amorphous Ga-Zn oxide (Ga:Zn = 2:1), Ga atom (neighbours O at 1.83, 1.85 and 1.95 Å; H at 1.52 Å; nearest metal Ga at 2.72 Å; 1.52 Å from the defect) at an O vacancy holding one H (charge -1; as H on metal; the missing O was bonded to 3 Ga; nearest metals Ga at 1.6 Å, Ga at 1.7 Å, Ga at 2.2 Å, Zn at 3.3 Å and Ga at 3.5 Å) by HSE06 on r2SCAN geometries (remark: such values missed their lab check; a learned potential made the glass; metals trap two of the electrons) => C_Q (e²qQ/h) of ⁷¹Ga -34.7 MHz, η (EFG) 0.80
amorphous In-Ga-Zn-O (In:Ga:Zn = 1:4:1), Ga atom (bonded to 4 O at 1.78 to 1.87 Å) (the lower in coupling of 2 such), non-defective cell, melt-quench realization 5 by r2SCAN with semicore states (remark: such values missed their lab check; a learned potential made the glass) => C_Q (e²qQ/h) of ⁷¹Ga -23.2 MHz
amorphous indium gallium oxide with an atomic In:Ga ratio of 1:2, Ga atom (bonded to 5 O; 3.26 Å from the defect) at interstitial H (charge -1; as a hydroxyl; nearest metals Ga at 2.5 Å, Ga at 2.6 Å, In at 2.9 Å, In at 3.1 Å and Ga at 3.3 Å) by LAK on r2SCAN geometries (remark: such values missed their lab check; a learned potential made the glass; it may ionize in a larger cell; metals trap two of the electrons, and in HSE06 such forms are almost never as stable as charge +1) => C_Q (e²qQ/h) of ⁷¹Ga -14.8 MHz